Q: What does r2SCAN give for Cu2RuO5 [C2/c]?
A: The magnetic moment per atom is 0.03 μB/atom.

Q: What does r2SCAN give for SrIn2SnN4 [P3121]?
A: The average volume per atom is 16.3 Å³ per atom.

Q: What does r2SCAN+U give for a (100) slab of Li3Mg2Ni2RuO8 [Cmm2]?
A: The specific surface energy is 1.81 J/m².

Task: estimate the r2SCAN result for a (10-11) slab of barium digermanide (BaGe2) [P-3m1].
Answer: specific surface energy 0.57 J/m²

Q: What does r2SCAN give for AlTa3N6 [Ibca]?
A: The ρ is 9.74 g/cc, the ΔE vs. competing phases is 130 meV atom⁻¹ and the cohesive energy is 6.83 eV atom⁻¹.

Q: What does r2SCAN give for MgCoMnAlO6 [R-3]?
A: The shear modulus is 137 GPa and the elastic modulus (E) is 343 GPa.

Task: estimate the r2SCAN+rVV10 result for Ca2Bi2(PO4)3Cl [P1].
Answer: average volume per atom 14.2 Å³ per atom

Task: estimate the r2SCAN+U result for SrCrF6 [C2/m].
Answer: calculated bandgap 0.99 eV